Calculated properties

HSE06 gives the (112̄0) surface plane of trigonal PtCuAl (#164) (film 8.5 angstroms in thickness) (remark: doubtful: it includes the strain energy of another functional's geometry) a surface energy γ of 1.45 J m-2.
HISS gives the (100) surface plane of tetragonal EuAu₂Ge₂ (#139) (film 4.4 angstroms in thickness) (remark: doubtful: it includes the strain energy of another functional's geometry) a surface energy γ of 0.87 J m-2.
r2SCAN predicts that the (001) surface plane of orthorhombic MnCo₂ (#63) (film 3.9 angstroms in thickness) (remark: doubtful) has a surface energy γ of 1.10 J m-2.
r2SCAN gives the (112̄0) surface plane of rhombohedral FeCo₄Ni₂ (#160) (film 4.9 angstroms in thickness) a surface energy γ of 2.49 J m-2.
PET-OMAD-S (machine-learned potential) gives the (112̄0) surface plane of trigonal Ge₃Si₂C (#156) (film 3.7 angstroms in thickness) a surface energy γ of 0.81 J m-2.
SCAN+rVV10 predicts that the (100) surface plane of tetragonal SrCa₂Ga₂ (#139) (film 14.5 angstroms in thickness) (remark: doubtful: it includes the strain energy of another functional's geometry) has a surface energy γ of 0.63 J m-2.
SevenNet-l3i5 (machine-learned potential) gives the (101̄0) surface plane of hexagonal BaAu₅ (#191) (film 4.0 angstroms in thickness) a surface energy γ of 0.65 J m-2.
HSE06 gives the (010) surface of RhNiCu2 (C2/m) (5.1 Å film) (remark: doubtful: it includes the strain energy of another functional's geometry) a surface energy γ of 1.41 J m-2.
LDA predicts that the (010) surface plane of monoclinic Ga₄NP₂As (#8) (film 3.7 angstroms in thickness) (remark: doubtful: it includes the strain energy of another functional's geometry) has a surface energy γ of 0.66 J m-2.
SG4 gives the (100) surface plane of tetragonal ZrRhAg₂ (#139) (film 7.6 angstroms in thickness) a surface energy γ of 1.94 J m-2.
SevenNet-l3i5 (machine-learned potential) gives the (110) surface of AuBi (Fm-3m) (6.2 Å film) a surface energy γ of 0.51 J m-2.
SevenNet-l3i5 (machine-learned potential) gives the (100) surface plane of orthorhombic WTiO₄ (#18) (film 7.0 angstroms in thickness) a surface energy γ of 1.24 J m-2.
r²SCAN+SOC gives the (11-20) surface of HfTi3C2As2 (P3m1) (6.4 Å film) (remark: doubtful: it includes the strain energy of another functional's geometry) a surface energy γ of 2.08 J m-2.
r2SCAN gives the (100) surface plane of tetragonal Ca₂MgRh₂ (#127) (film 13.9 angstroms in thickness) a surface energy γ of 1.13 J m-2.
PBEsol predicts that the (110) surface plane of cubic TiMn₂Al (#225) (film 8.3 angstroms in thickness) (remark: doubtful) has a surface energy γ of 2.52 J m-2.
PBEsol predicts that the (100) surface plane of monoclinic Pb₃Sn₂Se₂Te₃ (#12) (film 12.8 angstroms in thickness) has a surface energy γ of 0.43 J m-2.